compound	symmetry	system	theory	result
TaMo2ReSe8	Pmm2, No. 25	In dopant on a Mo site (site 2 of 2), 1 out of 4	rVV10	DOS within ~0.4 eV of EF 0.549 states/eV per atom; spin polarisation near the Fermi level -2.67 %; total spin magnetic moment of the cell 0.567 μ_B; largest atomic spin magnetic moment 0.246 μ_B
NiCu3Al6	P3m1	(11-20) surface, 4.1 Å film	DFT (PBEsol)	DOS within ~0.2 eV of EF 0.381 states/eV per atom
In6Ga2PtO8	Fm-3m, No. 225	-	DFT (r2SCAN)	G_VRH 59.51 GPa; E_Hill 156.9 GPa; single-crystal elastic constant C11 262.4 GPa; single-crystal elastic constant C12 85.30 GPa; single-crystal elastic constant C44 45.38 GPa; Poisson's ratio from the Hill-averaged bulk and shear moduli 0.319
SrY2S3	P-3m1, No. 164	-	HSE12s	DOS within ~0.4 eV of EF 0.270 states/eV per atom
NaBeP	P4/nmm, No. 129	-	DFT (PBEsol)	mean atomic volume 15.5 Å^3/atom
AgRhF5	C2/c	neutral F vacancy (site 1 of 3), 28-atom cell	BLYP	DOS within ~0.4 eV of EF 0.634 states/eV per atom; spin polarisation near the Fermi level -47.39 %; total spin magnetic moment of the cell 4.995 μ_B; largest atomic spin magnetic moment 0.814 μ_B
Ba3Au8Sn3	C2/m	Cu substituting for Au (8-fold site), 12.5% Cu	DFT (r2SCAN)	cell parameter a 17.61 angstrom; b 4.640 angstrom; c-axis lattice parameter 10.17 angstrom; average distance from the dopant site to its 8 nearest neighbors 2.893 angstrom; ΔV/V (per-atom volumes) -1.183 %
Y6C2N (010) surface	C2/m, No. 12	5.3 Å slab	PET-MAD-S 1.6 (machine-learned potential)	surface energy σ 1.40 J/m²